Relaxed structures from a DFT study of Si on C's site near the interface of nitrided SiO2 on the polar faces of 4H-SiC

They can include metastable forms and reference structures, such as a clean host or a free molecule. Learned potentials proposed many of the starting structures, and made any amorphous part.

A periodic cell (C82H3N13O62Si123), relaxed in r2SCAN:
283
Lattice="11.0972 0 0 -0.4268 11.089 0 -0.4669 -0.38 26.8402" pbc="T T T"
C 8 0.723 0.541
C 3.241 7.276 0.536
C 6.379 6.486 0.601
C 2.029 2.064 0.713
C 0.194 7.959 0.683
N 5.424 9.644 0.728
C 10.136 2.95 0.79
Si 5.037 7.865 0.829
N 5.011 1.405 0.917
C 1.218 5.063 0.86
N 8.374 8.8 0.875
N 2.454 10.263 0.933
N 10.547 10.98 0.902
N 7.105 3.612 0.97
N 4.196 4.291 0.961
N 9.26 5.824 0.994
Si 7.112 10.034 1.23
Si 9.737 1.151 1.309
Si 1.993 8.561 1.302
Si 10.042 9.302 1.306
Si 4.144 10.783 1.335
Si 1.578 0.333 1.367
Si 6.689 1.912 1.352
Si 3.759 2.601 1.363
Si 0.766 3.339 1.425
Si 8.784 4.141 1.428
Si 5.844 4.782 1.417
Si 2.953 5.522 1.407
Si 8.055 7.084 1.375
Si -0.152 6.254 1.464
Si 4.987 7.754 3.044
C 9.696 1.156 3.214
C 6.721 1.839 3.242
C 1.918 8.518 3.214
C 10.1 9.256 3.217
C 7.166 10.081 3.173
C 4.127 10.804 3.236
C 1.573 0.388 3.255
C 3.705 2.615 3.26
C 0.732 3.326 3.292
C 8.837 4.091 3.298
C 5.882 4.76 3.297
C 2.84 5.524 3.287
C -0.097 6.284 3.316
C 8.048 7.039 3.264
Si 8.846 10.526 3.845
Si 6.278 0.138 3.881
Si 3.277 0.909 3.888
Si 0.296 1.613 3.888
Si 8.411 2.358 3.89
Si 5.442 3.053 3.897
Si 2.422 3.818 3.912
Si 10.549 4.563 3.923
Si 7.564 5.326 3.923
Si 1.598 6.79 3.91
Si 9.726 7.531 3.901
Si 6.896 8.359 3.91
Si 3.559 9.152 3.915
Si 0.682 9.753 3.871
Si 4.539 5.851 3.985
C 6.275 0.133 5.788
C 3.288 0.881 5.788
C 0.298 1.611 5.783
C 8.412 2.354 5.787
C 5.434 3.085 5.793
C 2.441 3.834 5.801
C 10.549 4.572 5.805
C 7.556 5.328 5.809
C 4.573 6.025 5.846
C 1.595 6.795 5.806
C 9.696 7.537 5.794
C 6.729 8.292 5.804
C 3.686 9.029 5.808
C 0.72 9.742 5.775
C 8.835 10.49 5.758
Si 1.579 0.375 6.401
Si 9.69 1.116 6.401
Si 6.709 1.856 6.422
Si 3.726 2.604 6.416
Si 0.732 3.336 6.415
Si 8.834 4.087 6.411
Si 5.86 4.808 6.446
Si 2.865 5.554 6.441
Si -0.123 6.306 6.415
Si 7.993 7.048 6.436
Si 4.995 7.784 6.393
Si 1.995 8.519 6.44
Si 10.114 9.262 6.413
Si 7.136 10.009 6.426
Si 4.137 10.744 6.431
C 1.584 0.368 8.284
C 9.69 1.108 8.282
C 6.708 1.863 8.315
C 3.733 2.606 8.297
C 0.735 3.339 8.298
C 8.829 4.09 8.287
C 5.854 4.817 8.329
C 2.872 5.561 8.314
C -0.133 6.31 8.296
C 7.986 7.044 8.325
C 4.993 7.78 8.301
C 2 8.514 8.335
C 10.117 9.263 8.311
C 7.129 10.001 8.317
C 4.139 10.735 8.325
Si -0.117 -0.103 8.941
Si 7.988 0.633 8.947
Si 2.034 2.082 8.895
Si 10.094 2.84 8.877
Si 7.136 3.592 8.949
Si 1.16 5.096 8.905
Si 9.27 5.804 8.944
Si 6.272 6.549 8.948
Si 8.413 8.775 8.95
Si 4.999 1.372 8.95
Si 4.144 4.328 8.959
Si 3.288 7.283 8.961
Si 0.288 8.023 8.962
Si 5.42 9.497 8.95
Si 2.428 10.24 8.963
C 10.087 2.838 10.728
C -0.109 -0.095 10.848
C 7.989 0.636 10.844
C 4.994 1.37 10.846
C 2.044 2.071 10.758
C 7.141 3.598 10.844
C 1.162 5.108 10.766
C 9.272 5.802 10.846
C 6.274 6.548 10.847
C 8.415 8.781 10.844
C 4.147 4.33 10.867
C 3.28 7.274 10.87
C 0.278 8.019 10.871
C 5.414 9.486 10.854
C 2.423 10.233 10.875
Si 0.732 3.336 11.167
Si 9.71 1.146 11.45
Si 7.99 7.05 11.447
Si 1.589 0.397 11.512
Si 6.701 1.875 11.455
Si 3.704 2.603 11.474
Si 8.867 4.065 11.453
Si 5.866 4.824 11.488
Si 2.845 5.543 11.499
Si -0.122 6.278 11.502
Si 4.986 7.754 11.503
Si 1.985 8.498 11.497
Si 10.118 9.283 11.488
Si 7.12 10.001 11.465
Si 4.141 10.729 11.472
C 0.734 3.329 12.892
C 6.685 1.885 13.324
C 7.998 7.06 13.313
C 9.726 1.173 13.35
C 3.688 2.613 13.384
C 8.902 4.052 13.374
C 5.904 4.834 13.404
C 2.825 5.506 13.437
C 4.968 7.725 13.426
C 1.969 8.489 13.383
C 10.113 9.315 13.399
C 7.111 10.01 13.354
C 4.138 10.714 13.364
C 1.592 0.418 13.506
C -0.128 6.255 13.457
Si 0.359 1.841 13.916
Si 8.407 2.361 13.942
Si 2.214 3.738 13.905
Si -0.373 4.385 13.918
Si 7.661 5.333 13.937
Si 3.685 8.986 13.941
Si 6.256 0.16 13.958
Si 3.334 0.889 14.019
Si 5.423 3.129 14.001
Si 9.677 7.586 13.969
Si 6.699 8.265 13.984
Si 8.805 10.555 13.96
Si 4.55 5.965 14.065
Si 1.568 6.736 14.091
Si 0.719 9.746 14.084
C 0.737 3.303 15.213
H 6.71 8.258 15.466
O 3.638 0.967 15.645
O 8.389 2.193 15.583
O 7.945 5.458 15.554
O 3.49 8.946 15.567
O 8.556 10.739 15.597
N 6.303 0.407 15.704
O 4.544 5.679 15.707
N 9.504 7.782 15.681
N 5.376 3.103 15.763
N 0.739 9.432 15.834
N 1.635 6.8 15.87
Si 7.924 0.754 16.209
Si 5.059 1.462 16.303
H 0.723 3.278 16.303
Si 2.137 8.441 16.307
Si 8.982 6.328 16.443
Si 5.006 4.494 16.74
O 10.353 5.45 16.709
Si -0.62 8.779 16.711
Si 0.612 6.257 17.178
O 6.117 5.175 17.717
O 0.034 7.685 17.734
O 7.917 0.868 17.789
O 3.913 3.927 17.841
O 8.217 6.782 17.763
O 2.6 8.419 17.835
O 9.757 9.688 17.84
O 4.908 1.51 17.919
Si 6.865 6.353 18.526
O 1.167 5.65 18.599
O 5.947 7.678 18.701
O 0.278 0.649 18.836
Si 3.997 2.583 18.758
O 2.514 1.985 18.975
Si 10.007 10.468 19.228
Si 7.618 0.381 19.291
O 6.021 10.341 19.336
Si 2.468 8.848 19.372
O 2.071 10.415 19.384
Si 1.72 0.736 19.577
O 8.999 -0.249 19.803
Si 5.532 8.837 19.755
O 7.423 5.803 19.932
Si 0.677 6.366 20.011
O 3.943 8.773 20.018
O 10.135 6.207 20.082
O 1.431 7.824 20.1
O 7.407 1.728 20.154
O 4.639 2.792 20.216
O -0.379 9.802 20.564
Si 8.802 5.518 20.729
O 8.915 3.892 20.86
O 1.414 0.86 21.178
O 6.235 8.451 21.154
Si 7.916 2.707 21.352
O 1.167 5.623 21.371
Si 5.124 2.585 21.739
Si 0.208 10.666 21.832
O 6.539 3.362 21.929
O 5.429 1.041 22.154
O 8.587 6.154 22.189
O 7.578 10.458 22.162
O 8.671 1.849 22.504
Si 6.619 9.217 22.509
O 3.955 3.077 22.726
O 10.524 0.033 22.778
O 1.264 9.895 22.792
Si 8.974 0.338 23.008
Si 1.304 5.766 22.969
O 5.318 9.785 23.277
Si 7.726 6.621 23.45
O 2.432 6.874 23.352
O 7.389 8.19 23.447
Si 5.284 0.219 23.544
O 1.815 4.351 23.531
O 6.336 5.784 23.554
O -0.054 6.172 23.743
O 3.725 0.197 23.889
Si 3.165 3.628 24.011
Si 2.035 10.333 24.157
O 8.627 0.02 24.574
O 4.202 4.641 24.732
O 6.146 0.873 24.77
Si 5.317 5.799 24.797
O 8.618 6.468 24.764
Si 2.945 7.462 24.757
O 4.554 7.246 24.905
O 2.565 9.008 24.896
O 1.508 0.104 25.131
O 2.638 2.51 25.052
Si 10.126 6.053 25.08
O -0.059 2.132 25.202
O 8.273 2.383 25.337
O 10.023 4.465 25.435
Si 7.606 0.88 25.512
Si 1.418 1.632 25.678
Si 9.743 2.914 25.811
O 2.305 6.641 26.012
O 6.256 5.677 26.106
O -0.378 7.182 26.115
H 0.787 4.683 26.61

A periodic cell (C82H3N13O62Si123, charge +1, net moment 1 μB), relaxed in r2SCAN:
283
Lattice="11.0972 0 0 -0.4268 11.089 0 -0.4669 -0.38 26.8402" pbc="T T T"
Si 5.088 7.961 0.156
C 8.035 0.769 0.551
Si 5.926 4.912 0.622
N 5.472 9.654 0.632
C 2.072 2.104 0.706
C 0.254 7.987 0.683
C 10.166 3 0.81
N 5.055 1.442 0.911
N 4.264 4.364 0.918
C 1.253 5.114 0.899
N 8.431 8.84 0.891
N 2.507 10.293 0.936
N 10.589 11.016 0.911
N 7.127 3.683 1.026
N 9.241 5.882 1.023
C 6.233 6.793 1.086
C 3.616 7.461 1.159
Si 7.162 10.066 1.196
Si 9.774 1.19 1.314
Si 3.81 2.655 1.341
Si 2.103 8.581 1.335
Si 10.11 9.335 1.315
Si 4.189 10.808 1.284
Si 1.623 0.367 1.358
Si 6.719 1.965 1.369
Si 0.807 3.381 1.438
Si 3.013 5.61 1.39
Si 8.052 7.154 1.432
Si 8.811 4.193 1.46
Si -0.131 6.292 1.47
Si 5.053 7.446 2.541
C 9.72 1.163 3.22
C 6.76 1.855 3.245
C 3.745 2.612 3.242
C 10.155 9.266 3.227
C 7.174 10.079 3.152
C 4.208 10.763 3.199
C 1.615 0.393 3.251
C 0.758 3.328 3.304
C 8.871 4.114 3.319
C 2.85 5.496 3.298
C -0.093 6.311 3.327
C 8.032 7.083 3.313
C 2.006 8.52 3.253
C 5.919 4.744 3.546
Si 8.882 10.53 3.849
Si 6.329 0.162 3.879
Si 3.313 0.901 3.876
Si 0.326 1.618 3.896
Si 8.446 2.378 3.906
Si 5.464 3.03 3.91
Si 2.446 3.808 3.925
Si 10.584 4.576 3.938
Si 1.62 6.778 3.924
Si 9.742 7.563 3.939
Si 6.843 8.4 3.891
Si 3.639 9.158 3.902
Si 0.737 9.771 3.902
Si 7.605 5.342 3.96
Si 4.533 5.84 3.993
C 6.308 0.152 5.778
C 3.322 0.881 5.774
C 0.326 1.615 5.786
C 8.441 2.367 5.796
C 5.456 3.084 5.811
C 2.47 3.833 5.81
C 10.579 4.582 5.815
C 7.593 5.341 5.839
C 4.59 6.061 5.846
C 1.614 6.797 5.81
C 9.721 7.556 5.815
C 6.717 8.306 5.768
C 3.742 9.024 5.759
C 0.75 9.753 5.789
C 8.857 10.496 5.756
Si 1.608 0.385 6.412
Si 9.716 1.125 6.409
Si 6.74 1.87 6.436
Si 3.75 2.605 6.428
Si 0.759 3.342 6.427
Si 8.867 4.096 6.431
Si 5.883 4.82 6.445
Si 2.883 5.559 6.45
Si -0.102 6.313 6.432
Si 8.013 7.062 6.439
Si 5.018 7.787 6.417
Si 2.021 8.517 6.432
Si 10.14 9.276 6.432
Si 7.155 10.024 6.425
Si 4.179 10.757 6.423
C 1.61 0.378 8.287
C 9.713 1.115 8.284
C 6.732 1.87 8.319
C 3.754 2.609 8.302
C 0.756 3.345 8.303
C 8.852 4.099 8.297
C 5.871 4.826 8.326
C 2.893 5.567 8.315
C -0.111 6.32 8.302
C 8.001 7.061 8.322
C 5.014 7.79 8.304
C 2.032 8.523 8.322
C 10.141 9.275 8.317
C 7.15 10.006 8.309
C 4.164 10.737 8.311
Si 2.054 2.09 8.906
Si 10.115 2.848 8.889
Si 1.179 5.102 8.914
Si -0.093 -0.092 8.95
Si 8.011 0.64 8.953
Si 5.021 1.377 8.954
Si 7.155 3.601 8.957
Si 4.165 4.333 8.965
Si 9.288 5.816 8.951
Si 6.292 6.555 8.955
Si 3.309 7.287 8.967
Si 0.312 8.033 8.965
Si 8.435 8.786 8.957
Si 5.443 9.504 8.956
Si 2.452 10.248 8.964
C 10.102 2.845 10.735
C 8.008 0.642 10.845
C 5.011 1.374 10.844
C 2.061 2.079 10.763
C 7.156 3.606 10.846
C 1.178 5.115 10.768
C 9.286 5.812 10.847
C 6.29 6.555 10.847
C 8.433 8.79 10.844
C -0.091 -0.085 10.851
C 4.163 4.336 10.866
C 3.297 7.28 10.868
C 0.298 8.029 10.868
C 5.433 9.492 10.852
C 2.442 10.24 10.87
Si 0.748 3.344 11.175
Si 1.606 0.404 11.518
Si 9.727 1.154 11.459
Si 6.718 1.881 11.459
Si 3.721 2.609 11.478
Si 8.882 4.075 11.462
Si 5.88 4.831 11.493
Si 2.86 5.549 11.502
Si -0.107 6.287 11.506
Si 8.005 7.059 11.453
Si 5.002 7.76 11.507
Si 2.002 8.506 11.499
Si 10.136 9.292 11.493
Si 7.138 10.008 11.471
Si 4.158 10.734 11.474
C 0.745 3.338 12.898
C 6.699 1.892 13.324
C 8.008 7.068 13.313
C 9.739 1.181 13.357
C 3.702 2.619 13.381
C 8.912 4.062 13.383
C 5.912 4.839 13.403
C 2.835 5.512 13.432
C 4.981 7.73 13.426
C 1.982 8.495 13.379
C 10.127 9.323 13.4
C 7.126 10.016 13.355
C 4.152 10.718 13.36
C 1.605 0.424 13.502
C -0.12 6.265 13.455
Si 0.373 1.848 13.922
Si 2.227 3.746 13.908
Si -0.362 4.395 13.927
Si 7.665 5.343 13.941
Si 3.697 8.99 13.943
Si 6.271 0.165 13.957
Si 3.346 0.893 14.01
Si 8.418 2.368 13.951
Si 5.435 3.134 14.005
Si 9.684 7.597 13.975
Si 6.71 8.272 13.988
Si 8.818 10.563 13.969
Si 4.558 5.968 14.068
Si 1.577 6.742 14.086
Si 0.733 9.751 14.086
C 0.753 3.313 15.218
H 6.716 8.268 15.468
O 3.644 0.965 15.632
O 8.397 2.198 15.59
O 7.915 5.485 15.557
O 3.498 8.941 15.566
O 8.567 10.748 15.605
N 6.315 0.407 15.698
O 4.536 5.669 15.704
N 9.491 7.808 15.684
N 5.385 3.102 15.764
N 0.752 9.432 15.832
N 1.63 6.797 15.859
Si 7.93 0.761 16.22
Si 5.064 1.455 16.291
H 0.742 3.287 16.308
Si 2.146 8.431 16.308
Si 8.952 6.356 16.447
Si 5.002 4.49 16.746
O 10.321 5.463 16.676
Si -0.615 8.797 16.712
Si 0.588 6.254 17.151
O 6.094 5.198 17.725
O 0.023 7.682 17.72
O 7.902 0.879 17.801
O 3.918 3.902 17.845
O 8.183 6.806 17.768
O 2.617 8.382 17.832
O 4.894 1.475 17.899
O 9.8 9.717 17.851
Si 6.824 6.388 18.532
O 1.108 5.64 18.577
Si 3.986 2.542 18.739
O 5.901 7.707 18.719
O 0.22 0.697 18.925
O 2.494 1.974 18.964
Si 7.587 0.369 19.296
O 2.009 10.401 19.308
O 5.963 10.36 19.334
Si 9.988 10.473 19.264
Si 2.436 8.842 19.356
Si 1.703 0.732 19.586
Si 5.486 8.863 19.779
O 8.519 10.772 19.793
O 7.355 5.862 19.958
Si 0.597 6.39 19.961
O 3.896 8.793 20.048
O 10.05 6.232 20.064
O 1.372 7.837 20.066
O 7.378 1.693 20.194
O 4.663 2.681 20.188
O -0.401 9.814 20.609
Si 8.735 5.522 20.726
O 8.806 3.894 20.821
O 1.491 0.814 21.207
O 6.215 8.512 21.18
O 1.073 5.642 21.31
Si 7.851 2.706 21.374
Si 5.053 2.453 21.729
Si 0.225 10.664 21.866
O 6.44 3.276 21.992
O 5.367 0.923 22.206
O 8.529 6.057 22.232
O 7.578 10.547 22.168
O 8.672 1.914 22.532
Si 6.695 9.255 22.514
O 3.766 2.871 22.601
O 10.546 0.099 22.79
Si 1.216 5.763 22.9
O 1.24 9.866 22.856
Si 8.995 0.403 23.017
O 1.58 4.254 23.349
O 2.415 6.838 23.25
O 7.605 8.262 23.372
O 5.436 9.727 23.418
Si 7.745 6.672 23.473
Si 5.3 0.14 23.625
O 6.239 6.059 23.612
O -0.111 6.247 23.707
Si 2.958 3.573 23.79
O 3.77 0.002 24.059
O 3.948 4.779 24.207
Si 2.006 10.22 24.245
O 8.654 0.077 24.587
Si 5.175 5.626 24.706
O 6.156 0.896 24.804
O 8.576 6.418 24.817
Si 2.618 7.235 24.808
O 2.584 2.536 24.977
O 2.412 8.829 24.983
Si 10.137 6.091 25.086
O 1.515 0.079 25.186
O -0.076 2.115 25.22
O 4.435 7.108 25.31
O 8.278 2.442 25.37
Si 7.628 0.93 25.516
O 10.083 4.501 25.466
Si 1.415 1.632 25.666
Si 9.763 2.954 25.825
O 2.002 6.236 25.81
O 5.837 4.791 25.887
O -0.445 7.265 26.126
H 0.82 4.745 26.652

A periodic cell (C82H3N13O62Si123, charge +1, net moment 1 μB), relaxed in r2SCAN:
283
Lattice="11.0972 0 0 -0.4268 11.089 0 -0.4669 -0.38 26.8402" pbc="T T T"
C 8.001 0.726 0.534
C 3.236 7.271 0.521
C 6.383 6.479 0.583
C 2.028 2.064 0.706
C 0.194 7.959 0.67
N 5.428 9.642 0.718
C 10.134 2.954 0.782
Si 5.041 7.867 0.78
N 5.011 1.398 0.915
C 1.215 5.062 0.854
N 8.378 8.804 0.869
N 2.458 10.262 0.928
N 10.548 10.982 0.896
N 7.101 3.613 0.966
N 4.193 4.287 0.957
N 9.257 5.829 0.991
Si 7.119 10.041 1.213
Si 9.737 1.156 1.297
Si 6.69 1.913 1.341
Si 3.756 2.595 1.349
Si 1.996 8.561 1.278
Si 10.048 9.305 1.29
Si 4.147 10.779 1.314
Si 1.579 0.335 1.352
Si 0.763 3.337 1.415
Si 8.782 4.143 1.418
Si 5.84 4.781 1.4
Si 2.949 5.514 1.394
Si 8.056 7.088 1.356
Si -0.154 6.254 1.451
Si 5.006 7.736 3.008
C 1.581 0.383 3.246
C 9.7 1.16 3.206
C 6.721 1.852 3.235
C 1.957 8.497 3.201
C 10.116 9.251 3.205
C 7.176 10.093 3.164
C 4.149 10.776 3.227
C 3.71 2.604 3.251
C 0.729 3.324 3.284
C 8.831 4.098 3.291
C 5.872 4.787 3.284
C 2.83 5.512 3.28
C -0.109 6.285 3.307
C 8.02 7.05 3.251
Si 8.861 10.536 3.843
Si 6.291 0.152 3.885
Si 3.277 0.902 3.89
Si 0.297 1.613 3.886
Si 8.413 2.365 3.889
Si 5.435 3.062 3.896
Si 2.415 3.805 3.912
Si 10.544 4.562 3.92
Si 7.558 5.333 3.923
Si 1.588 6.776 3.913
Si 9.719 7.537 3.899
Si 6.899 8.396 3.923
Si 3.55 9.167 3.949
Si 0.693 9.757 3.872
Si 4.504 5.849 3.997
C 6.28 0.138 5.785
C 3.293 0.878 5.783
C 0.303 1.608 5.777
C 8.415 2.356 5.782
C 5.435 3.09 5.786
C 2.442 3.831 5.797
C 10.549 4.571 5.799
C 7.555 5.331 5.804
C 4.568 6.028 5.843
C 1.593 6.791 5.802
C 9.694 7.538 5.787
C 6.727 8.299 5.801
C 3.69 9.028 5.804
C 0.726 9.738 5.768
C 8.84 10.491 5.751
Si 1.582 0.374 6.404
Si 9.694 1.118 6.402
Si 6.714 1.862 6.424
Si 3.729 2.605 6.418
Si 0.732 3.334 6.417
Si 8.835 4.087 6.412
Si 5.863 4.809 6.449
Si 2.86 5.55 6.448
Si -0.127 6.302 6.418
Si 7.994 7.046 6.439
Si 5.002 7.78 6.407
Si 1.991 8.51 6.448
Si 10.115 9.261 6.415
Si 7.141 10.015 6.433
Si 4.148 10.75 6.439
C 1.587 0.367 8.28
C 9.692 1.108 8.278
C 6.71 1.866 8.311
C 3.735 2.606 8.293
C 0.736 3.339 8.293
C 8.83 4.091 8.283
C 5.853 4.818 8.325
C 2.872 5.56 8.313
C -0.132 6.31 8.291
C 7.987 7.046 8.321
C 4.994 7.781 8.3
C 2.003 8.513 8.332
C 10.12 9.263 8.306
C 7.132 10.003 8.315
C 4.143 10.734 8.322
Si -0.115 -0.102 8.943
Si 7.991 0.636 8.95
Si 2.035 2.082 8.897
Si 10.095 2.841 8.878
Si 1.159 5.095 8.908
Si 9.271 5.804 8.947
Si 5.002 1.373 8.954
Si 7.138 3.593 8.952
Si 4.146 4.327 8.963
Si 6.275 6.548 8.953
Si 3.29 7.28 8.966
Si 0.289 8.022 8.965
Si 8.416 8.775 8.952
Si 5.424 9.498 8.956
Si 2.43 10.24 8.966
C 10.088 2.838 10.725
C -0.107 -0.094 10.845
C 7.991 0.637 10.841
C 4.996 1.37 10.843
C 2.046 2.071 10.755
C 7.142 3.599 10.841
C 1.164 5.108 10.763
C 9.274 5.802 10.844
C 6.276 6.548 10.845
C 8.418 8.782 10.841
C 4.148 4.33 10.865
C 3.283 7.273 10.868
C 0.28 8.02 10.868
C 5.416 9.486 10.852
C 2.425 10.233 10.872
Si 0.733 3.336 11.168
Si 7.992 7.05 11.45
Si 1.591 0.398 11.515
Si 9.712 1.147 11.452
Si 6.703 1.876 11.458
Si 3.706 2.603 11.477
Si 8.869 4.066 11.455
Si 5.867 4.824 11.492
Si 2.846 5.543 11.502
Si -0.12 6.278 11.505
Si 4.988 7.754 11.506
Si 1.986 8.499 11.499
Si 10.121 9.284 11.49
Si 7.122 10.002 11.468
Si 4.143 10.729 11.474
C 0.736 3.33 12.891
C 9.729 1.173 13.348
C 6.687 1.886 13.322
C 8 7.06 13.311
C 3.69 2.613 13.382
C 8.904 4.053 13.372
C 5.905 4.834 13.402
C 2.826 5.506 13.435
C 4.971 7.725 13.424
C 1.971 8.489 13.38
C 10.115 9.316 13.396
C 7.113 10.011 13.352
C 4.14 10.715 13.361
C 1.594 0.419 13.502
C -0.126 6.255 13.454
Si 0.361 1.841 13.917
Si 8.409 2.361 13.943
Si 2.216 3.738 13.905
Si -0.371 4.386 13.92
Si 7.663 5.334 13.938
Si 3.687 8.986 13.941
Si 6.259 0.161 13.96
Si 3.336 0.889 14.019
Si 5.425 3.129 14.003
Si 9.679 7.587 13.97
Si 6.701 8.266 13.986
Si 8.807 10.556 13.96
Si 4.552 5.965 14.066
Si 1.57 6.737 14.092
Si 0.721 9.746 14.085
C 0.74 3.303 15.213
H 6.712 8.259 15.466
O 3.64 0.967 15.642
O 8.392 2.193 15.582
O 7.948 5.459 15.552
O 3.491 8.948 15.564
O 8.558 10.74 15.595
N 6.305 0.408 15.702
O 4.545 5.679 15.704
N 9.505 7.783 15.679
N 5.378 3.103 15.761
N 0.741 9.432 15.831
N 1.639 6.801 15.866
Si 7.926 0.755 16.211
Si 5.06 1.463 16.305
H 0.726 3.277 16.302
Si 2.14 8.442 16.308
Si 8.985 6.328 16.443
Si 5.008 4.495 16.741
O 10.358 5.45 16.699
Si -0.619 8.78 16.71
Si 0.615 6.257 17.174
O 6.121 5.177 17.714
O 0.037 7.685 17.73
O 7.918 0.869 17.79
O 3.915 3.927 17.839
O 8.222 6.782 17.763
O 2.604 8.42 17.834
O 9.758 9.69 17.837
O 4.909 1.51 17.919
Si 6.869 6.353 18.525
O 1.172 5.649 18.592
O 5.951 7.678 18.702
O 0.282 0.648 18.838
Si 3.999 2.584 18.758
O 2.518 1.986 18.981
Si 10.01 10.468 19.227
Si 7.622 0.381 19.293
O 6.024 10.341 19.339
Si 2.472 8.848 19.371
O 2.074 10.415 19.384
Si 1.724 0.735 19.579
O 9.003 -0.25 19.805
Si 5.534 8.837 19.755
O 7.427 5.802 19.931
Si 0.683 6.366 20.003
O 3.947 8.773 20.019
O 10.142 6.207 20.081
O 1.435 7.822 20.098
O 7.411 1.727 20.159
O 4.647 2.796 20.215
O -0.377 9.796 20.562
Si 8.808 5.519 20.724
O 8.922 3.894 20.863
O 1.418 0.854 21.182
O 6.236 8.451 21.157
Si 7.924 2.709 21.352
O 1.177 5.62 21.363
Si 5.132 2.584 21.735
Si 0.21 10.659 21.827
O 6.546 3.357 21.937
O 5.425 1.038 22.153
O 8.592 6.158 22.185
O 7.571 10.469 22.163
O 8.683 1.854 22.507
Si 6.62 9.221 22.506
O 3.964 3.078 22.727
O 10.528 0.022 22.78
O 1.264 9.886 22.793
Si 8.98 0.34 23.001
Si 1.313 5.763 22.957
O 2.45 6.865 23.347
O 5.32 9.782 23.286
Si 7.731 6.633 23.438
O 7.398 8.201 23.448
Si 5.281 0.216 23.54
O 1.815 4.35 23.533
O 6.332 5.803 23.546
O -0.041 6.179 23.736
O 3.725 0.19 23.9
Si 3.169 3.627 24.004
Si 2.033 10.328 24.154
O 8.634 0.028 24.573
O 4.201 4.646 24.734
O 6.142 0.875 24.771
Si 5.318 5.8 24.786
O 8.62 6.47 24.759
Si 2.944 7.461 24.751
O 4.553 7.247 24.944
O 2.556 9.002 24.905
O 1.508 0.101 25.134
O 2.642 2.513 25.054
Si 10.129 6.057 25.061
O -0.06 2.135 25.198
O 8.267 2.393 25.337
O 10.027 4.471 25.435
Si 7.606 0.887 25.495
Si 1.419 1.632 25.663
Si 9.742 2.92 25.797
O 2.301 6.632 26.007
O 6.263 5.671 26.098
O -0.372 7.183 26.108
H 0.782 4.682 26.603
